Computed values

crystal	space group	theory	remark	result	measured
Li2NbSe2	P-4m2	WC	doubtful: the cell is unstable against strain in DFT	elastic modulus C11 -190.0 GPa; elastic modulus C12 264.7 GPa; elastic modulus C13 22.73 GPa; elastic modulus C33 41.26 GPa; elastic modulus C44 -11.65 GPa	-
ScAlBN₃	P3m1	PET-OMAD-S (machine-learned potential)	-	elastic modulus C11 -56.00 GPa; elastic modulus C12 471.9 GPa; elastic modulus C13 106.8 GPa; elastic modulus C33 473.1 GPa; elastic modulus C44 -660.5 GPa	-
SbTaO₄	I4̄m2	SevenNet-0 (machine-learned potential)	-	elastic modulus C11 266.5 GPa; elastic modulus C12 135.2 GPa; elastic modulus C13 118.5 GPa; elastic modulus C33 149.2 GPa; elastic modulus C44 -437.8 GPa	-
tin magnesium sulfide SnMgS₂	P4mm	rev-vdW-DF2	doubtful: the cell is unstable against strain in DFT	elastic modulus C11 11.53 GPa; elastic modulus C12 143.2 GPa; elastic modulus C13 4.74 GPa; elastic modulus C33 24.04 GPa; elastic modulus C44 0.94 GPa	-
molybdenum platinum silicide MoPtSi	F4̄3m	PET-OMat-S (machine-learned potential)	-	elastic modulus C11 155.0 GPa; elastic modulus C12 179.8 GPa; elastic modulus C44 -12.04 GPa	-
cesium copper indium iodide Cs₂CuInI₆	Fm3̄m	PET-MAD-S 1.6 (machine-learned potential)	-	elastic modulus C11 5.66 GPa; elastic modulus C12 33.06 GPa; elastic modulus C44 12.82 GPa	-
Ni-Cu-Ag compound Ni₂Cu₃Ag₃	P6̄m2	EAM (force field)	-	elastic modulus C11 144.6 GPa; elastic modulus C12 158.2 GPa; elastic modulus C13 67.71 GPa; elastic modulus C33 184.2 GPa; elastic modulus C44 12.57 GPa	-
lead hafnium titanium oxide Pb₂HfTiO₆	P4mm	MACE-MPA-0+D3(BJ) (machine-learned potential)	-	elastic modulus C11 252.7 GPa; elastic modulus C12 83.65 GPa; elastic modulus C13 86.06 GPa; elastic modulus C33 144.4 GPa; elastic modulus C44 -51.34 GPa	-
Ge₅HfN₈	I4̄	SevenNet-l3i5+D3(BJ) (machine-learned potential)	-	elastic modulus C11 153.3 GPa; elastic modulus C12 237.7 GPa; elastic modulus C13 142.1 GPa; elastic modulus C33 188.6 GPa; elastic modulus C44 91.83 GPa	-
silver indium chloride AgInCl₄	R3̄m	PET-OMat-S+D3(BJ) (machine-learned potential)	-	elastic modulus C11 29.31 GPa; elastic modulus C12 36.90 GPa; elastic modulus C13 29.04 GPa; elastic modulus C33 43.44 GPa; elastic modulus C44 17.76 GPa	-
Cu2O	Pn-3m	PET-OMAD-S+D3(BJ) (machine-learned potential)	-	elastic modulus C11 136.9 GPa; elastic modulus C12 141.6 GPa; elastic modulus C44 7.60 GPa	C11 = 116.5 GPa (pulse-echo), C12 = 105 GPa, C44 = 12.1 GPa (pulse-echo)
fcc molybdenum	-	PET-OMat-S (machine-learned potential)	doubtful: the cell is unstable against strain in DFT	elastic modulus C11 136.1 GPa; elastic modulus C12 280.6 GPa; elastic modulus C44 -14.20 GPa	-